DFT results

We ran LAK on r²SCAN geometries on an In atom (bonded to 5 O; to 6 O without the defect; 2.06 Å from the defect) at an O vacancy (charge 0; the missing O was bonded to 2 In and 2 Zn; nearest metals Zn at 1.7 Å, In at 1.8 Å, In at 2.1 Å, Zn at 2.3 Å and Zn at 3.0 Å) in amorphous indium zinc oxide with an atomic In:Zn ratio of 1:1 (remark: such values missed their lab check, which had only other elements; a learned potential made the glass; the sign means little, as η is near 1) and found that its ¹¹⁵In nuclear quadrupole coupling constant (C_Q) is -113 MHz. We ran harmonic transition-state theory on rev-vdW-DF2 on Ni–I bond cleavage in adsorbed NiI, leaving Ni* and I*, on NiAl(100) with Al termination (remark: this method missed its lab check on barriers) and found that its log10 k_fwd (s⁻¹) at 200 °C is 9.2, its log10 k_fwd (s⁻¹) at 300 °C is 9.7, its log10 k_fwd (s⁻¹) at 400 °C is 10.1 and its log₁₀(k_−1/s⁻¹), reverse step, per site with θ = 1 for each reacting adsorbate, T = 300 °C is 10.6. When a vacancy–Be defect pair (V_As–Be_Al) in zincblende aluminum arsenide (#216) (charge +2, C3v symmetry, local vibrational mode: the 2nd highest of 2 found about its light atoms, in a phonon gap) is calculated with RPBE at r²SCAN's lattice (remark: its lab check passed, but had no case like this), the vibrational wavenumber in the harmonic approximation using a cell with 64 sites and a single k point is 290 cm-1. When a vacancy–Ga defect pair (V_In–Ga_Zn) in monoclinic IGZO (InGaZnO4) (#10) (ordered cation arrangement, at the In site with 6 O nearest neighbours, mean distance 2.19 Å, net magnetization 1 μB in charge state -1 and 0 μB in charge state -2) is calculated with HISS (remark: such values missed their lab check), the FWHM at 0 K of the luminescence from electron capture by a centre of charge -1 is 0.53 eV. When near-interface O interstitial in Si2N2O/Si(001) (4.4 Å from interface 1 on the amorphous Si2N2O side, Fermi level at the Si VBM, O2 molecules as reference, 2 Si neighbours (q = 0), 3 Si neighbours (q = -2)) is calculated with hybrid DFT (HSE06) (remark: one site in one model; includes a wider rearrangement of the stack; not checked against measurements), the defect formation energy in charge state 0 is -1.79 eV. When an O atom (neighbours Zn at 1.92 Å (which has 4 O), Zn at 1.95 Å (4 O), Zn at 1.96 Å (4 O), In at 2.13 Å (5 O)) in a-InGaZnO (In:Ga:Zn = 2:1:2) (quenched, defect-free, sample ID 5, 1 eV broadening applied, energy calibrant: measured ZnO peak) is calculated with r²SCAN with a full core hole (remark: not checked against measurements; a learned potential made the glass), the O K-edge absorption cross section at the 1st of 4 peaks is 1.00 Mb, the maximum cross-section σ_max of O K-edge absorption peak 2 of 4 is 0.79 Mb, the O K-edge XANES peak cross-section (peak 3 of 4) is 0.78 Mb and the photoabsorption cross-section σ at O K-edge peak 4 of 4 is 0.53 Mb. When a Hf atom (bonded to 6 O at 1.95 to 2.49 Å; 0.8 Å into the amorphous SiO2 from the SiO2/HfO2 interface nearest the channel's lower face) in a stack of HfO2/SiO2 on Si(001) is calculated with HSE06 ΔSCF (remark: atoms' shifts narrowly missed their lab check; one small model of the interface; a final state kept from drawing electrons into an empty level; the frozen core made Hf's shifts 21% too large in test molecules; includes this model's interface dipole), the Hf 4f core-level shift with respect to the mean binding energy in the a-HfO2 interior is 0.47 eV. When the reaction H* + H* → H2(g) (recombinative desorption) at two bonded surface atoms (Ga-H and P-H) on otherwise clean GaP(110) (1.25 nm² surface cell) is calculated with r²SCAN+rVV10 (remark: charges from the smooth valence density), the AIM charge of the reacting P atom in the transition structure is -0.71 e and the AIM charge of the reacting Ga atom in the transition structure is 0.88 e. We ran LAK on r²SCAN geometries on an In atom (bonded to 5 O; 3.00 Å from the defect) at an O vacancy (charge +2; the missing O was bonded to 2 In and 1 Ga; nearest metals Ga at 2.0 Å, In at 2.1 Å, In at 2.5 Å, In at 3.0 Å and In at 3.2 Å) in amorphous indium gallium oxide with an atomic In:Ga ratio of 1:2 (remark: such values missed their lab check, which had only other elements; a learned potential made the glass) and found that its ¹¹⁵In nuclear quadrupole coupling constant (C_Q) is -121 MHz. We ran DD-r²SCAN + one-dimensional multiphonon theory with HSE06 coupling on H at an interstitial site (H_i) in cuprite (cuprous oxide) (M_tot = 0 μ_B at q = +1, M_tot = 1 μ_B at q = 0, metastable state at q = 0) (remark: one vibration describes it poorly; from an extrapolated curve; near or past the s-wave limit, so it only shows fast capture; such values missed their lab check badly, and real capture can be far faster) and found that its electron trapping cross-section at 300 K, direct multiphonon mechanism, trap charge +1 before capture is 7.6e-13 cm². When an O atom (in C2H6ClO3Si; bonded to 2 O) of the adsorbed product of the step O-SiMe2Cl* + O3 → O-SiMeCl(OOOMe)* (earlier: SiMe2Cl2 binds at O-H and loses Cl as HCl) on (101)-oriented α-cristobalite SiO2 with a single-silanol surface concentration of 4.9 × 10¹⁴ cm⁻² (θ = 0.61 nm⁻²) is calculated with r²SCAN ΔSCF on r²SCAN+rVV10 geometries (remark: not checked against measurements; the product may have lower forms; less sure, as electrons probably drifted into a level that the hole pulls down), the O 1s XPS binding-energy shift relative to O bonded to 2 O in O3 gas is -6.37 eV and the final-state effect on the O 1s binding-energy shift with respect to O bonded to 2 O in gaseous O3 is -2.22 eV. We ran TASK on r²SCAN geometries on 4H-SiC (P63mc) with Be on 1.56% of the C sites (7.6×10²⁰ cm⁻³) (periodic array of neutral dopants, site beside 4 Si (quasi-cubic), at the undoped r2SCAN lattice, site symmetry 3m, no spin-orbit coupling) (remark: not checked against measurements; another form is close in energy, and other methods may prefer it) and found that its doped-to-pristine valence band velocity ratio with band folding removed, at the level reached by one hole per dopant is 0.95, its surviving spectral weight of the unfolded band (VB, at the energy for 1 hole/dopant) is 77 %, its valence-band weight on Be at the depth one hole per dopant would empty the band to is 0.6 % and its percentage of valence-band character on the replaced atom in the pristine host at the Fermi energy set by one hole per dopant is 1.1 %. We ran HSE06 on r²SCAN geometries on the 90 O atoms in amorphous In-Ga-Zn oxide (In:Ga:Zn = 1:1:2) (defect-free, quenched sample 7) (remark: such values missed their lab check; a learned potential made the glass) and found that its avg. ¹⁷O QCC magnitude (C_Q, all sites) is 3.69 MHz, its ¹⁷O QCC C_Q (mean magnitude over the 40 oxygen atoms coordinated to 3 metal centers) is 5.03 MHz and its ¹⁷O QCC C_Q (mean magnitude over the 49 oxygen atoms coordinated to 4 metal centers) is 2.58 MHz. We ran PBEsol on rescaled r²SCAN geometries on an extra Cl atom in amorphous TiN (in one cell, at the highest saddle of the easiest endless path, with nearby atoms Ti 2.23, Ti 2.39, Ti 2.46, Ti 2.54, N 2.55, Ti 2.66, Ti 2.76 Å away, without zero-point energy) (remark: not checked against measurements; one hop may have a higher saddle; the chain of hops may not join up in DFT; for H in metallic glasses such barriers are mostly above the measured ones; a learned potential made the glass) and found that its Ea for permeation from Cl2(g) per atom is 2.46 eV. We ran HSE06 ΔSCF on r²SCAN+rVV10 geometries on a Ta atom (bonded to 5 Cl, and to O of the surface) of intact adsorbed TaCl5 on bare monoclinic-phase HfO2 (-111) substrate (θ = 0.76 nm⁻²) (remark: not checked against measurements; less sure for a transition metal in a compound) and found that its XPS chemical shift of Ta 4f7/2 vs. Ta bonded to 5 Cl in TaCl5(g) is -1.68 eV. When P on C's site next to interstitial H in 4H-SiC (P63mc) (on the quasi-cubic site of C, net spin 0 μB at charge +2 and 1 μB at charge +1, in a metastable form at charge +1) is calculated with HSE06 + one-dimensional multiphonon theory (remark: one charge is never the lowest (negative U); it has rearranged away from the named sites; the pair isn't bound at some charges; one vibration describes it poorly; from an extrapolated curve; near or past the s-wave limit, so it only shows fast capture; such values missed their lab check badly, and real capture can be far faster), the electron trapping cross-section at 300 K, direct multiphonon mechanism, trap charge +2 before capture is 4.3e-12 cm², the electron trapping cross-section at 150 K, direct multiphonon mechanism, trap charge +2 before capture is 9.2e-12 cm², the electron trapping cross-section at 450 K, direct multiphonon mechanism, trap charge +2 before capture is 2.6e-12 cm², the direct multiphonon rate coefficient for electron capture at T = 300 K into the defect with initial charge q = +2 is 8.5e-05 cm³/s and the thermal activation energy of σn near 300 K, electron capture at q = +2 is -0.03 eV. We ran optB88-vdW//rev-vdW-DF2 on O2(ads) → 2 O(ads) on Rh(111) with 9.9 preadsorbed O atoms per nm² (1.01 nm² surface supercell) (remark: the same calculation in rev-vdW-DF2 missed its lab check on clean surfaces' barriers; the layer rearranges into a higher form than its reference, and a lower one may exist; the search may have missed a lower arrangement of the layer) and found that its reverse activation barrier from the separately adsorbed products is 2.14 eV. When N at the Σ7(321)[-111] symmetric tilt GB in bcc W (at interstitial sites, 5.32 atoms nm⁻² of solute) is calculated with r²SCAN + Landauer transport (remark: this method missed its lab check on pure metals' clean boundaries; may not be converged), the excess specific resistance relative to the clean boundary is 0.43 fΩ m², the RA product is 1.60 fΩ m², the electron reflection coefficient R (mean) is 57.2 % and the Landauer conductance per unit area is 0.3562 ×10¹⁵ S/m². We ran LAK on r²SCAN geometries on 3C-SiC (F-43m) with Tl on 3.12% of the C sites (1.5×10²¹ cm⁻³) (periodic array of neutral dopants, at the undoped r2SCAN lattice, no spin-orbit coupling) (remark: not checked against measurements) and found that its host-core-aligned shift of the valence band maximum (VBM) with doping is -0.274 eV, its retained spectral weight at the valence band maximum (VBM) is 80 %, its Tl character of the VBM is 1.6 % and its Ev(minority spin) − Ev(majority spin) is 0.029 eV. We ran LDA on r²SCAN+rVV10 geometries on an unsupported 6-cation-layer HfO2 (111) slab cleaved from the monoclinic P21/c phase (Y-doped in the first subsurface cation layer, 2 Y on Hf sites and 1 oxygen vacancy per 49 Å², unpassivated) (remark: not checked against measurements) and found that its dissolution energy of bixbyite Y2O3 with displaced host cations forming monoclinic HfO2 is 0.145 eV per Y and its change in vacuum-level offset upon doping (face nearer the dopants minus far face) is -0.75 eV. When a V_N–F complex near the Si3N4/polar GaN interface (1.4 Å inside GaN from interface 1, Si3N4/GaN on the (0001) Ga face) is calculated with HISS (remark: one site in one model; shallow levels aren't counted), the charge state with minimum formation energy at the GaN VBM is 2 e and the q (EF at GaN CBM) is 0.00 e. We ran r²SCAN on r²SCAN+rVV10 geometries on an O atom (in C5O5W; bonded to C, and to Ti of the surface; one of 4 alike) of the adsorbed product of the step W(CO)6 → W(CO)5* + CO* on bare TiN(100) (coverage 0.86 per nm²) (remark: the program warned about the relaxation's electronic state; the product may have lower forms) and found that its net Bader charge of the oxygen atom in the ground state is -1.26 e, its Q_Bader of O (final state, incl. core-hole charge) is -0.79 e and its Bader electron gain ΔN of the adsorbate in response to core ionization (overestimates the transferred charge) is 0.66. We ran LAK with a full core hole on r²SCAN geometries on an O atom (neighbours Ga at 1.86 Å (which has 4 O), Ga at 1.90 Å (5 O), Ga at 2.04 Å (5 O); 3.81 Å from the defect) at an O vacancy (charge 0; the missing O was bonded to 3 Ga; nearest metals Ga at 1.4 Å, Ga at 1.6 Å, Ga at 2.3 Å, Zn at 3.2 Å and Ga at 3.3 Å) in amorphous gallium zinc oxide with an atomic Ga:Zn ratio of 2:1 (1 eV broadening, energies calibrated against the measured ZnO peak) (remark: not checked against measurements; a learned potential made the glass) and found that its O K-edge absorption cross section at the 1st of 3 peaks is 1.10 Mb, its maximum cross-section σ_max of O K-edge absorption peak 2 of 3 is 0.68 Mb and its O K-edge XANES peak cross-section (peak 3 of 3) is 0.36 Mb. We ran PBEsol on HSE06 geometries on a vacancy–S defect pair (V_Ga–S_N) in wurtzite gallium nitride (charge 0, spin 1, about C1 symmetry, nucleus: Ga with 4 N at 1.92 to 1.95 Å, 1.94 Å from the atom with the most spin) and found that its CQ(⁶⁹Ga) is 9.84 MHz and its ∫(ρ↑ − ρ↓) dV over the atom's Voronoi cell is 0.000 electrons. We ran B3LYP-D4/C-PCM on the aqueous cleavage of the Zr-O bond of ZrF3-OZr(OH)3 (a cluster model of ZrO2) by H2O2 (keeping its O-O bond) (3 further explicit waters, etchant at 1 mol/L, a path on which the metal first binds the new group) (remark: this method missed its lab check; the metal has fewer neighbors than in many solids, so may react far more easily than its film; the metal may hold too few waters; ωB97M-V's barriers on metals are below measured ones; forms with a further bridge, which can be much lower, were left out) and found that its free energy difference at 25 °C between the two points that fix the ωB97M-V barrier (upper minus lower) is 39.7 kJ/mol. When pyridine adsorbed on fluorinated monoclinic ZrO2(001), with 7.5 bridging F per nm² (associative (non-dissociative) adsorption at 0.93 nm⁻²) is calculated with HSE06-D3//r²SCAN+rVV10 (remark: not checked against measurements), the adsorption energy E_ads (negative = exothermic) is -1.55 eV. We ran HSE06-D3//r²SCAN+rVV10 on Zr(NMe2)4 adsorbed on bare MgO(100) (coverage 0.71 per nm², intact) (remark: not checked against measurements) and found that its adsorption energy E_ads (negative = exothermic) is -2.40 eV. When Pt at an interstitial site (Pt_i) in hafnon (hafnium silicate) (best-case growth conditions for incorporation, μ_Pt = 0 eV with the elemental standard state as zero) is calculated with r²SCAN with HSE06 band edges (remark: a lower state may be missing; an unsure finite-size correction; not checked against measurements), the E_form at the VBM (q = +4) is -2.13 eV and the E_form at the VBM (q = +3) is -0.77 eV. When N at an interstitial site (N_i) in cubic ordered Mg0.25Zn0.75Se (#215) (alloy with ordered site occupancies) is calculated with DD-RSH-CAM (remark: a lower state may be missing; a charge may not be stable; a further charge may be stable; the guest may have taken a host atom's site; this method missed its lab check), the highest stable charge state is 3 e. We ran ωB97X-D3(BJ) on the transition state for the gas-phase ligand-exchange reaction SnCl4 + SiF4 → SnCl3F + SiClF3 (singlet pathway) and found that its length of the breaking Sn–Cl bond is 2.56 Å, its MBO(Sn–Cl) for the breaking bond is 0.54, its length of the breaking Si–F bond is 1.86 Å, its MBO(Si–F) for the breaking bond is 0.60, its forming Sn–F bond length is 2.08 Å and its Sn–F Mayer bond order (forming bond) is 0.41. When the mean spectrum of 8 random O atoms in a-InGaZnO (In:Ga:Zn = 3:1:1) (quenched, defect-free, sample ID 5, 1 eV broadening applied, energy calibrant: measured ZnO peak) is calculated with r²SCAN with half a core hole (remark: such values missed their lab check; a learned potential made the glass), the O K-edge XANES onset energy at σ = 0.25 Mb is 531.55 eV, the center of gravity of the O K-edge absorption from 528 to 548 eV is 538.57 eV, the 1st peak energy in O K-XANES (of 2 peaks) is 534.6 eV and the O K-edge absorption peak energy (2nd of 2 peaks) is 537.9 eV. When the surface reaction (CH3)3CNH2* → CH3C(CH2)(CH3)NH2* + H* over Ru(0001) at a Me-amd coverage of 3.1 per nm² (1.59 nm² cell, Me-amd: N,N'-dimethylacetamidinate) is calculated with harmonic transition-state theory on RPBE//rev-vdW-DF2 (remark: may be too fast, as any rise to the separated fragments isn't counted; the reactant is unbound in this method, so this means little), the log10 k_fwd (s⁻¹) at 200 °C is -23.8, the log10 k_fwd (s⁻¹) at 300 °C is -17.9 and the log10 k_fwd (s⁻¹) at 400 °C is -13.7.